| formula | symmetry | functional | result |
|---|---|---|---|
| monoclinic C₈H₈Cl₂N₂ | P2₁/c | r2SCAN+rVV10 | electrons per atom (filled shells, C 2p) 2.7; band centre from the valence band top (filled shells, C 2p) -4.70 eV; electrons per atom (filled shells, H 1s) 0.6; band centre from the valence band top (filled shells, H 1s) -5.80 eV; electrons per atom (filled shells, N 2p) 3.6; band centre from the valence band top (filled shells, N 2p) -6.34 eV |
| La6PtO12 | R-3 | HSE06 | theoretical band gap 1.05 eV |
| monoclinic In₃UBr₂Cl₆ | C2/m | r2SCAN+U | volume 32.3 Å³ per atom |
| tetragonal La₂Pt₄AgGa₃ | P4̄m2 | r2SCAN | interband ε2 (0.5 eV) 96; interband ε2 (0.75 eV) 54; interband ε2 (1 eV) 38; interband ε2 (1.25 eV) 26; interband ε2 (1.5 eV) 18; interband ε2 (2 eV) 13 |